DFT results

With one-shot HSE06 on r2SCAN+rVV10 orbitals and geometries, we obtain for a free-standing (001) film of 6 cation layers cut from tetragonal (P42/nmc) HfO2 (indexed on a 3.6 × 3.6 × 5.2 Å cell, with 1 × (3 O replaced by 2 N) on each face per 25 Å² cell) (remark: not checked against measurements; the film left that phase as it relaxed, and what it became depends on the search) a surface excess energy per unit area, averaged over the top and bottom surfaces and referenced to the crystal and free NH3 and H2O at 0 K of 4.276 J m⁻², a relative energy (references: monoclinic P21/c bulk, free NH3 and free H2O, 0 K) of 1286.2 meV per cation and an energy to replace 3 O of the bare film with 2 N, using NH3 and producing H2O (negative if favored) of 4.669 eV.